Compound & Space group & Case & Functional & Remark & Result \\
\hline
monoclinic InGaZnO4 & P2/m & N atom occupying an O lattice site adjacent to a Sn atom occupying a Ga lattice site, Ga and Zn ordered in rows, charge 0, on the O site with 2 Ga at 1.88 to 2.15 Å and 2 Zn at 1.97 Å, atom: Ga with 1 N at 1.88 Å and 3 O at 1.90 to 1.91 Å, 1.9 Å from the defect & r²SCAN ΔSCF & such values missed their lab check, which had only other elements & Ga 2p XPS chemical shift relative to the defect-free host -0.29 eV; initial-state contribution to the Ga 2p core-level shift relative to the perfect crystal -0.14 eV; final-state contribution to the Ga 2p core-level shift relative to the perfect crystal -0.15 eV \\
(111) intrinsic stacking fault in a random fcc Au0.917Pd0.083 alloy & - & no segregation & r2SCAN & rough & increase in separation across the fault, along the fault normal 0.05 Å \\
amorphous MoO3 with 4.1 × 10¹⁴ OH/cm² (model of Mo native oxide) & - & reaction C6H6N* + H* → aniline at a full inhibitor layer of aniline (bound by aniline + OH* → C6H6N* + H2O; 2.7 per nm²), surface cell area 1.46 nm² & optB88-vdW//r²SCAN+rVV10 & r2SCAN+rVV10 missed its lab check on layers' densities and losses; from a constrained structure, not a true saddle; one patch of a glass that a learned potential made & reaction barrier 0.66 eV \\
monoclinic ScAl7N8 & Cm & Cl in an interstitial position, ordered phase of the alloy & r2SCAN & the spin is unsure; a lower state may be missing; the guest may have taken a host atom's site & number of unpaired spins in charge state +2 1; on-site magnetic moment of Cl in the +2 charge state, integrated over the PAW sphere 0.01 μ_B \\
fluorinated α-Al2O3(0001), θ(F) = 15.3 nm⁻² & - & reaction Al* + 3 F* + 2 Zn(C2H5)2(g) → Al vacancy + AlF(C2H5)2(g) + 2 ZnF(C2H5)(g) at a top Al atom (originally bonded to 3 O and 3 F), 1.37 nm² supercell & rev-vdW-DF2//r²SCAN+rVV10 & r2SCAN+rVV10 missed its lab check on which materials etch & overall reaction energy per atom removed 5.29 eV \\
5-atom Mo cluster on the β-Si3N4(10-10) surface with NH2 and NH groups at 4.5 and 4.5 per nm², respectively & - & most favorable adsorption geometry found, cluster unreacted with the surface & rev-vdW-DF2 & the same calculation in r2SCAN+rVV10 missed its lab check; rests on an intact structure that is metastable against reacting with the surface & reaction energy for dissociation into adsorbed fragments of 3 and 2 atoms 3.97 eV \\
gas-phase reaction Al(CH2CHCH2)(N(CH3)2)2 → Al(N(CH3)2)2 + CH2CHCH2 & - & - & a collision-limit estimate on CCSD(T)//PBE0-D3(BJ) with Lindemann falloff & not checked against measurements; the program warned about an electronic state & upper-limit log10 k (k in s⁻¹) at 300 °C with 100 Pa of N2 as bath gas -7.0 \\
hexagonal Co & P63/mmc & H in an interstitial position, ferromagnetic phase, H at its ground-state site, 6 Co in its first shell, H2 gas as the hydrogen source & PBEsol on rescaled RPBE geometries & - & solution energy E_sol excluding zero-point energy -0.14 eV; solution energy including RPBE zero-point energy -0.10 eV \\
gaseous GeEtCl2⁻ & - & singlet, anion of: dichloro(ethyl)germanium & ωB97X-D3(BJ) & - & centre-to-ligand Ge–C distance 2.019 Å; centre-to-ligand Ge–Cl distance 2.324 Å; C-Ge-Cl bond angle 95 °; Cl–Ge–Cl valence angle 98 ° \\
perovskite PbSnO3 & - & stress-free, space group R3c, pseudocubic axes a ≤ b ≤ c & r²SCAN+rVV10 & not checked against measurements & average Sn polar off-centering along a 0.076 Å; mean Sn polar displacement along the b axis 0.076 Å; average polar displacement of Sn along c 0.076 Å \\
Br atom loss from gaseous AsClBr to form AsCl & - & - & ωB97M-V//ωB97X-D3(BJ) & not checked against measurements & energy required to break the bond at T = 0 K 2.54 eV \\
SiBr2Cl2* → SiBr2Cl* + Cl* on the Si-terminated tetragonal WSi2(112) surface & - & - & harmonic transition-state theory on r²SCAN+rVV10//rev-vdW-DF2 & the same calculation in rev-vdW-DF2 missed its lab check on barriers; a lower path, on which other bonds change too, may exist & log10(k_f/s⁻¹) at 200 °C 4.2; log10(k_f/s⁻¹) at 300 °C 5.9; log10(k_f/s⁻¹) at 400 °C 7.0; log10 k_b (s⁻¹ per site, unit coverages) at 300 °C -9.3; log10 of the reactive uptake coefficient per gas-surface collision at T = 300 °C -7.1 \\
*N2H4 → *NH2NH + *H on NH*-precovered Rh(111), 7.9 NH* nm⁻² & - & supercell area of 1.01 nm² & optB88-vdW//rev-vdW-DF2 & the same calculation in rev-vdW-DF2 missed its lab check on clean surfaces' barriers; the layer rearranges into a higher form than its reference, and a lower one may exist & barrier height from the adsorbed reactant to the transition state 1.29 eV; reverse activation energy relative to the separately adsorbed products 0.46 eV; transition-state energy referenced to the vapour-phase reactant 0.75 eV; change in transition-state energy from the clean surface, with both energies relative to the gas 1.41 eV \\
surface-bound Al(CH3) on the (110) facet of tungsten & - & supercell area of 1.14 nm² & rev-vdW-DF2 & not checked against measurements; a forced packing, past saturation & E_f per adsorbate at 11.4 nm⁻² (average, referenced to Al(s), CH4(g) and H2(g)) -0.45 eV; E_f per adsorbate at 12.3 nm⁻² (average, referenced to Al(s), CH4(g) and H2(g)) -0.16 eV \\
a parallel bilayer of WS2 sliding from AbA BcB to AbA CaC stacking & - & under a vertical pressure of 4 GPa, sites lettered from the bottom, anions in capitals & LDA & not checked against measurements & shear domain wall energy (Frenkel-Kontorova model) 1.722 eV/nm; tensile DW energy (FK model) 2.727 eV/nm; Frenkel–Kontorova width of a tensile-type domain wall 3.95 nm \\
the gas-phase oxidative addition NbCp(CO)3 + SiH4 → NbH(SiH3)Cp(CO)3 & - & - & r²SCAN-D4//ωB97X-D3(BJ) & the same calculation in ωB97M-V missed its lab check on activation energies & enthalpy of the singlet transition state for step 2 of 2 relative to the separated reactants at 298 K -81.2 kJ/mol \\